Calculated properties

| compound | symmetry | functional | remark | result |
|---|---|---|---|---|
| Ba2Ga2Ge | C2/m | r²SCAN | - | Ge-site V_zz -5.84 ×10²¹ V/m²; Ge quadrupolar asymmetry parameter η_Q 0.30; Ge quadrupolar coupling constant C_Q (absolute value) 27.7 MHz; highest nuclear quadrupole resonance frequency of germanium 4.58 MHz |
| RuPd3Al4 | P4/mmm | r²SCAN | metallic, and in good metals electrons carry most of the heat | ratio of bulk to shear moduli (K/G) 2.29; speed of sound (longitudinal) 6.05 km/s; speed of sound (transverse waves) 3.18 km/s; mean sound velocity v_m 3.55 km/s; T_D 439 K; κ_ph,min 1.2 W/m·K |
| Mg3Zr5 | Pmm2 | r²SCAN | - | 4d orbital population per Zr atom (occupied states) 3.2; occupied Zr 4d band centre relative to E_F -1.42 eV |
| La2CrC2 | P42/mnm | r²SCAN | - | ρλ along the worst axis 145 ×10⁻¹⁶ Ω m²; spin polarization of the current -47 % |
| SnVS2 | R-3m | r²SCAN | - | 5s orbital population per Sn atom (occupied states) 1.7; occupied Sn 5s band centre relative to E_F -6.52 eV; 5p orbital population per Sn atom (occupied states) 2.1; 3d orbital population per V atom (occupied states) 3.7; occupied V 3d band centre relative to E_F -2.29 eV; 3p orbital population per S atom (occupied states) 4.6 |
| ScHfPd4Ga2 | P-6m2 | r²SCAN | - | interband imaginary permittivity ε″ at 0.5 eV 73; interband imaginary permittivity ε″ at 0.75 eV 29; interband imaginary permittivity ε″ at 1 eV 23; interband imaginary permittivity ε″ at 1.25 eV 16; interband imaginary permittivity ε″ at 1.5 eV 11; interband imaginary permittivity ε″ at 2 eV 7.3 |
| Pr(ClO3)3·2H2O | P212121 | r2SCAN+rVV10 | 4f levels left out | E_hull 76 meV/atom; calculated density 3.11 g cm⁻³ |
| Ca3YAg4 | P4/mmm | r²SCAN | - | calculated bandgap 0.00 eV |
| Hf2N | P42/mnm | r²SCAN | - | color coordinate L* 70; a* 3; CIE 1976 b* coordinate 2; metric chroma C*_ab 4 |
| CoIrTe6 | R-3 | r²SCAN | - | ⟨q_Bader⟩(Co) 0.10 e; ⟨q_Bader⟩(Ir) -0.43 e; ⟨q_Bader⟩(Te) 0.05 e |
| K2EuIO6 | Fm-3m | r²SCAN | - | depth of the other spin channel's band edge below the valence band maximum 0.13 eV; opposite-spin conduction band edge above the CBM 2.96 eV |
| RbCdSb | P63/mmc | r2SCAN+rVV10 | - | average atomic basin volume of rubidium from Bader analysis 30.3 Å^3; average atomic basin volume of cadmium from Bader analysis 30.3 Å^3; average atomic basin volume of antimony from Bader analysis 48.4 Å^3 |
| Ru4PdAl5 | P4/mmm | r²SCAN | - | reflectance trough wavelength 540 nm; reflectance R(λ_dip) 34 % |
| TiAuZn4 | P6/mmm | r²SCAN | - | size of the spin moment per titanium atom with spin-orbit interaction included 0.40 μB |
| CaAl2C2 | P-3m1 | r2SCAN with spin–orbit coupling | - | VB spin splitting 0.00 meV; linear spin-splitting coefficient for holes 0.00 eV Å; CB spin splitting 0.00 meV; spin-splitting strength α in the conduction band 0.00 eV Å |
| Y3Ir2Ge3 | Cmcm | r²SCAN | - | color coordinate L* 70; a* 4; CIE 1976 b* coordinate -3; metric chroma C*_ab 5 |